Simulation summary

We ran HSE06 on N on O's site next to Zn on In's site in bixbyite In2O3 (space group Ia-3) (charge +2, spin 1, on the In site with 6 O at a mean 2.19 Å, about C1 symmetry, nucleus: In with 5 O at 2.10 to 2.17 Å, 2.64 Å from the atom with the most spin) (remark: the isotropic part lacks core polarization) and found that its principal ¹¹⁵In hyperfine value (smallest in size) is 1.50 MHz, its principal ¹¹⁵In hyperfine value (middle in size) is -13.3 MHz and its principal ¹¹⁵In hyperfine value (largest in size) is -14.3 MHz.
When an O vacancy with extra H near the As-terminated In0.5Ga0.5As(001)/Al2O3 interface (5.2 Å into the amorphous Al2O3 from interface 1, the upper As-terminated (001) face of In0.5Ga0.5As against Al2O3) is calculated with HISS (remark: one site in one model; one charge is only metastable; the passivant doesn't stay bonded at the defect; includes a wider rearrangement of the stack; the same calculation in HSE06 missed its lab check), the transition level above valence band of In0.5Ga0.5As (+3/+1) is -0.43 eV.
When Ba on Hf's site next to W on Hf's site in monoclinic HfO2 (space group P21/c) (charge 0) is calculated with r2SCAN, the Bader charge of O (one atom 1.3 Å from the defect's centre) is -1.19 e, the Bader charge of O (one atom 1.5 Å from the defect's centre) is -1.12 e, the Bader charge of O (one atom 2.4 Å from the defect's centre) is -1.18 e, the Bader charge of O (one atom 2.6 Å from the defect's centre) is -1.32 e, the Bader charge of O (one atom 2.9 Å from the defect's centre) is -1.27 e and the Bader charge of O (one atom 3.0 Å from the defect's centre) is -1.33 e.
When an ordered monolayer of the thiol C4H10S (R-SH → RS* + ½ H2, R = butyl) on bare θ-TaN(0001), ending in Ta (3.84 molecules per nm², 2 per cell) is calculated with BEEF-vdW on rev-vdW-DF2 geometries (remark: not checked against measurements), the work function of the uncoated surface is 5.25 eV.
When P migration (inward) at Mo3Si(110) (Si termination) (1.5 P atoms/nm², from its most stable site on the surface to that up to 2.15 Å deep) is calculated with BEEF-vdW + harmonic transition-state theory on rescaled rev-vdW-DF2 geometries and vibrations (remark: not checked against measurements; the saddle leads to a state with a displaced host atom), the log10 of the rate constant in s⁻¹ (200 °C) is -20.1, the log10 of the rate constant in s⁻¹ (300 °C) is -14.4 and the log10 of the rate constant in s⁻¹ (400 °C) is -10.5.
We ran harmonic transition-state theory on rev-vdW-DF2 on AlH(CH3)2* → AlH(CH3)* + CH3* on CH2CHCH2-precovered (3.0 nm⁻²) Al/Rh-terminated RhAl(110) (1.01 nm² cell) (remark: this method missed its lab check on clean surfaces' barriers; the saddle has no imaginary mode on a rigid slab) and found that its log10 of the forward rate constant in s⁻¹ (200 °C) is 2.4, its log10 of the forward rate constant in s⁻¹ (300 °C) is 4.2, its log10 of the forward rate constant in s⁻¹ (400 °C) is 5.4, its log10 of the backward rate constant in s⁻¹ (300 °C, per site at unit coverages) is 3.7 and its log10 of the reaction probability per collision from the gas (300 °C, if the layer doesn't block it) is 0.0.
When near-interface N_O in an a-Al2O3/a-InGaZn4O7 stack (6.4 Å into the amorphous InGaZn4O7 from interface 1) is calculated with r2SCAN (remark: one site in one model; shallow levels aren't counted; a nearby site is lower; a lower state of another sort isn't counted; includes a wider rearrangement of the stack; a more oxidized form may be more stable), the stable charge with the Fermi level at the VBM of amorphous InGaZn4O7 is 5 e.
When attack by H2O2, with retention of its O–O bond, that ruptures the Si–O bond of a SiF3-OSiH3 cluster representing SiO2 in aqueous medium (3 further explicit waters, etchant at 1 mol/L, associative path) is calculated with ωB97M-V/SMD//B3LYP-D4 (remark: this method missed its lab check), the Gibbs energy of the reactant complex relative to the separated reactants (25 °C) is 28.7 kJ/mol, the Gibbs energy of the first transition state relative to the separated reactants (Si-O forms, 25 °C) is 35.8 kJ/mol, the Gibbs energy of the first intermediate relative to the separated reactants (adduct, 25 °C) is 18.7 kJ/mol, the Gibbs energy of the second transition state relative to the separated reactants (H transfer, 25 °C) is 33.0 kJ/mol, the Gibbs energy of the second intermediate relative to the separated reactants (adduct, 25 °C) is 21.7 kJ/mol and the Gibbs energy of the third transition state relative to the separated reactants (Si-O forms and H transfer, 25 °C) is 52.8 kJ/mol.
We ran r2SCAN+rVV10 on polar o-ZrO2 co-doped on the cation sublattice with Ge (6.25%) and Sn (6.25%) (stress-free, one quasi-random Zr28Ge2Sn2O64 cell) and found that its effective coordination number of Ge is 5.6, its mean bond length of Ge is 1.917 Å, its effective coordination number of Zr is 6.4, its mean bond length of Zr is 2.131 Å, its effective coordination number of Sn is 6.0 and its mean bond length of Sn is 2.078 Å.
When V_O containing one H in amorphous In_3W_1Zn_2O_x (mean over sites) is calculated with HISS (remark: a learned potential made the glass; not checked against measurements), the lowest single-hop barrier (charge +1, from H on metal to a hydroxyl) is 1.28 eV and the lowest single-hop barrier (charge +1, H moves among the metals) is 1.31 eV.
We ran LDA on perovskite BaTiO3 with 4 Ba replaced by Bi and 4 Ti by Sc in a supercell of 8 formula units (one quasi-random cell, stress-free, space group Cc, pseudocubic axes a ≤ b ≤ c) (remark: not checked against measurements; includes local shifts around the defects) and found that its mean polar displacement of Ti along a is 0.048 Å, its mean polar displacement of Ti along b is 0.048 Å and its mean polar displacement of Ti along c is 0.280 Å.
When S on P's site next to a vacancy of Ga in zinc-blende GaP (space group F-43m) (charge -1, spin 1/2, about Cs symmetry, nucleus: S with 3 Ga at 2.34 to 2.35 Å, part of the defect, 3.77 Å from the atom with the most spin) is calculated with PBEsol on HSE06 geometries (remark: the isotropic part lacks core polarization), the isotropic ³³S hyperfine coupling a is -0.67 MHz and the axial ³³S hyperfine coupling b (A∥ = a + 2b) is 0.45 MHz.
We ran optB88-vdW//rev-vdW-DF2 on the reaction cyclo[C(CH3)N(CH3)SiH2N(CH3)]* → SiH2N(C(CH3)(NCH3))(CH3)* on Ni/Si-terminated NiSi(010) (axes b < a < c) (remark: the same calculation in rev-vdW-DF2 missed its lab check) and found that its activation barrier from the adsorbed reactant is 0.42 eV.
We ran ωB97M-V//ωB97X-D3(BJ) on the gas-phase protolysis WBr5 + CH3CH(CH3)OH → W(CH3CH(CH3)O)Br4 + HBr (remark: this method missed its lab check on transition metals' reaction enthalpies; strong spin-orbit coupling is left out) and found that its reaction enthalpy at 298 K is -64.4 kJ/mol, its Gibbs energy of reaction at 100 °C and 1 bar is -53.9 kJ/mol, its Gibbs energy of reaction at 200 °C and 1 bar is -50.5 kJ/mol, its Gibbs energy of reaction at 300 °C and 1 bar is -47.0 kJ/mol and its Gibbs energy of reaction at 400 °C and 1 bar is -43.5 kJ/mol.
We ran RPBE on rescaled r2SCAN geometries on a free-standing 1.22 nm thick (100) film of PtAl (space group P213) (10 atomic layers, both faces Al/Pt-terminated and cut 0.92 Å above the next Al/Pt layer, with 4.2 N atoms/nm² adsorbed in an ordered layer on the top face, 300 K, current along the less conductive in-plane <100> axis) (remark: not checked against measurements) and found that its ballistic conductance per width (Fermi level shifted by -0.2 eV) is 3.73 G₀/nm, its ballistic conductance per width (Fermi level shifted by -0.1 eV) is 3.40 G₀/nm, its ballistic conductance per width (Fermi level shifted by +0.1 eV) is 3.34 G₀/nm and its ballistic conductance per width (Fermi level shifted by +0.2 eV) is 4.18 G₀/nm.
When tetragonal (P42/nmc) Hf0.5Zr0.5O2 co-doped with La on 6.25% and Gd on 6.25% of the cation sites, with compensating vacancies on 3.12% of the O sites (stress-free, one quasi-random Hf14Zr14La2Gd2O62 cell) is calculated with r2SCAN+rVV10, the effective coordination number of Gd is 7.4, the mean bond length of Gd is 2.354 Å, the effective coordination number of O is 3.4 and the mean bond length of O is 2.166 Å.
We ran r2SCAN ΔSCF on r2SCAN+rVV10 geometries on an N atom (bonded to 2 C and Hf) of intact adsorbed HfCp(NMe2)3 on 0.5 ML O(3-fold hollow)/Mo(110)-(2×1) (coverage 0.89 per nm²) (remark: not checked against measurements; at best metastable, as a reacted form is lower) and found that its initial-state part of the N 1s shift (relative to N bonded to 2 C and Hf in gaseous HfCp(NMe2)3, a mean over 3 such atoms, after adding the adsorbate-free surface's work function) is 1.50 eV.
When the polar Pca2₁ phase of HfO2 with 6.25 cat.% Ca and compensating vacancies on 3.12% of O sites ((001) film at +2% biaxial strain, one quasi-random Hf30Ca2O62 cell, uniform polarization reversal with oxygen crossing the cation planes, through Pbcm) is calculated with LDA (remark: the same calculation in r2SCAN+rVV10 missed its lab check; real films switch at far lower fields), the intrinsic coercive field from the path's steepest slope (forward) is 18.3 MV/cm and the intrinsic coercive field from the path's steepest slope (backward) is 18.3 MV/cm.
We ran r2SCAN + T-matrix and Boltzmann transport on substitutional Mn on the Ga site in rhombohedral ZnInGaO4 (space group R3m, #160) (ordered model, neutral, 4 unpaired electrons, 1e20 defects/cm³, averaged over directions) (remark: this method missed its lab check; leaves out scattering by the defect's spin or reorientation; the real, disordered material conducts heat much less well) and found that its lattice thermal conductivity at 300 K (with only the defect's mass change) is 23.9 W/(m K) and its lattice thermal conductivity at 300 K (with only the defect's force-constant change) is 23.1 W/(m K).
We ran r2SCAN on vacancy-assisted K migration in cubic TiN (space group Fm-3m, #225) (on Ti's site, paired with a vacancy of Ti, rich limits set by the pure elements or spontaneous vacancies, ignoring other compounds) (remark: this method missed its lab check; diffusion in real samples may be far faster) and found that its activation energy of diffusion with equilibrium vacancies (Ti-rich) is 5.79 eV and its activation energy of diffusion with equilibrium vacancies (N-rich) is 3.57 eV.
When a defect pair of substitutional Li on the Ga site and a H interstitial defect in GaN (charge 0, spin 1/2, about Cs symmetry, nucleus: H with 1 N at 1.01 Å and 1 Li at 1.90 Å, part of the defect, 2.82 Å from the atom with the most spin) is calculated with HSE06, the isotropic ¹H hyperfine coupling a is 0.47 MHz, the axial ¹H hyperfine coupling b (A∥ = a + 2b) is 3.28 MHz and the net spin on the atom (in its Voronoi cell) is 0.003 electrons.
When zinc blende ZnO with Al on 4.17% of the cation sites and compensating vacancies on 2.08% of the cation sites (stress-free, one quasi-random Zn45Al2O48 cell) is calculated with r2SCAN (remark: not checked against measurements), the energy relative to the wurtzite phase is 18.8 meV per formula unit.
When a vacancy of Zn in zinc-blende ZnS (space group F-43m) (net spin 0 μB at charge 0 and 1 μB at charge -1) is calculated with r2SCAN + one-dimensional multiphonon theory with HSE06 coupling (remark: the spin is unsure; one charge is never the lowest (negative U); one vibration describes it poorly; less sure for a partly filled level; from an extrapolated curve; other routes probably dominate; such values missed their lab check badly, and real capture can be far faster), the direct multiphonon capture cross-section at 300 K (hole capture at charge -1) is 4.3e-24 cm².
We ran RPBE-D3(0) on r2SCAN+rVV10 geometries on one C atom on free-standing graphene with a divacancy whose 4 rim atoms are replaced by N and O in turn (where it lands) and found that its net spin moment is 1.58 μB.